Computed values

Cs₃RbCa₂H₈ (Amm2, #38) by r2SCAN -> calculated VBM–CBM gap 3.35 eV